Mo(110) with 0.9×10¹⁴ Br/cm² on its terrace, etch step *Mo + *Br → MoBr(g) (the Mo is an adatom, and takes Br from the terrace), periodic surface cell, 1.12 nm² in area / RPBE//r2SCAN+rVV10 (remark: not checked against measurements) / ΔE_rxn (to adsorbed products) 0.46 eV
amorphous SiO2 surface with an OH density of 4.1 nm⁻², reaction O-[C3H9Si]* + RuCp2 → O-Ru(C5H5)* + [C3H9Si]C5H5 (RuCp2 = bis(cyclopentadienyl)ruthenium) at a full inhibitor layer of (dimethylamino)trimethylsilane (bound by SiMe3(NMe2) + H* → SiC3H9* + C2H7N; 2.8 per nm²), less one molecule per cell,, 1.45 nm² of surface per supercell / HSE06-D3(BJ)//r2SCAN+rVV10 (remark: not checked against measurements; one patch of a glass that a learned potential made; the slab has a lower form) / energy of the adsorbed products relative to the separated reactants 2.33 eV / reaction energy from the separated reactants to the separated products 3.31 eV